Calculated properties

Within ωB97X-D3(BJ), gaseous Ni(OH)(dmap) (name: (1-dimethylamino-2-propoxo)(hydroxo)nickel) is found to have an energy of zero-point vibrations of 5.109 eV.